{"compound": "SrAlIrO6", "space_group": "P312", "method": "r2SCAN", "sizes of spin moments (with spin-orbit coupling, Ir) [μB]": 0.62}
{"compound": "Li2TcF6", "space_group": "P42/mnm", "method": "r²SCAN shifted to the HSE06 gap", "refractive index at long wavelengths": 1.57, "electronic permittivity": 2.47, "refractive index at 589 nm": 1.59, "birefringence at long wavelengths": 0.039, "birefringence at 589 nm": 0.042, "Abbe number": 56}
{"compound": "La2Ni3AgAs4", "space_group": "P-4m2", "method": "r2SCAN", "nearest neighbours (Ni–As) [Å]": 2.39, "nearest neighbours (Ag–As) [Å]": 2.58, "nearest neighbours (La–As) [Å]": 3.19}
{"compound": "SrCaLa2S4", "space_group": "P2/m", "method": "r²SCAN+rVV10", "mean Bader basin volume (Sr) [Å³]": 18.0, "mean Bader basin volume (Ca) [Å³]": 13.8, "mean Bader basin volume (La) [Å³]": 22.7, "mean Bader basin volume (S) [Å³]": 30.8}
{"compound": "AuCu3-type NpGa3", "method": "r2SCAN", "interband ε2 (3 eV)": 14, "interband ε2 (5 eV)": 9.7}
{"compound": "La2MgNbO6", "space_group": "R-3", "method": "r²SCAN shifted to the HSE06 gap", "refractive index at 589 nm (across c)": 2.41, "refractive index at 589 nm (along c)": 2.54}
{"compound": "BaRh2(SeO3)4", "space_group": "P2/c", "method": "r2SCAN", "nearest neighbours (Se–O) [Å]": 1.70, "nearest neighbours (Rh–O) [Å]": 2.02, "nearest neighbours (Ba–O) [Å]": 2.74}
{"compound": "Ti5WGa4", "space_group": "P4/mmm", "method": "r2SCAN", "absorption of a small sphere in water (400 to 700 nm) [μm²/μm³]": 12, "absorption of a small sphere in water (700 to 1350 nm) [μm²/μm³]": 3.7}
{"compound": "Na4Pa3UN8", "space_group": "R-3m", "method": "r²SCAN shifted to the HSE06 gap", "refractive index at 589 nm (across c)": 2.54, "refractive index at 589 nm (along c)": 2.12}
{"compound": "BaIn2As2", "space_group": "P21/m", "method": "r²SCAN+rVV10", "theoretical band gap [eV]": 0.4}
{"compound": "ScTaIr2", "space_group": "P4/mmm", "method": "r2SCAN", "remark": "metallic, and in good metals electrons carry most of the heat", "bulk over shear modulus": 2.46, "longitudinal sound speed [km/s]": 4.53, "transverse sound speed [km/s]": 2.33, "mean sound speed [km/s]": 2.61, "Debye temperature [K]": 306, "minimum lattice thermal conductivity [W/(m K)]": 0.80}
{"compound": "Ti3Sb2", "space_group": "Pnma", "method": "r2SCAN", "plasma frequency [eV]": 1.20, "rms Fermi velocity [×10⁵ m/s]": 1.45, "resistivity times mean free path [×10⁻¹⁶ Ω m²]": 52.7, "lowest plasma frequency [eV]": 1.15, "highest plasma frequency [eV]": 1.22, "resistivity times mean free path along best axis [×10⁻¹⁶ Ω m²]": 51.9}
{"compound": "Sr2NiCuSb2", "space_group": "P-6m2", "method": "r²SCAN+rVV10", "colour CIELAB (L*)": 65, "colour CIELAB (a*)": -2, "colour CIELAB (b*)": -2, "colour CIELAB (C*)": 3}
{"compound": "Ba2InMoO6", "space_group": "I4/mmm", "method": "r²SCAN+U shifted to the HSE06 gap", "refractive index at long wavelengths": 2.19, "electronic permittivity": 4.78, "refractive index at 589 nm": 2.25, "birefringence at long wavelengths": 0.078, "birefringence at 589 nm": 0.113, "onset of direct absorption at 1 per μm [eV]": 3.28}
{"compound": "Fe2CoPt4Cu", "space_group": "P4mm", "method": "r2SCAN", "log moment slope with log volume": 0.36, "hydrostatic bulk modulus [GPa]": 219}
{"compound": "Ta4AuZnC2", "space_group": "P-6m2", "method": "r2SCAN", "reflectance (450 nm) [%]": 43, "reflectance (550 nm) [%]": 50, "reflectance (633 nm) [%]": 51, "reflectance (650 nm) [%]": 51}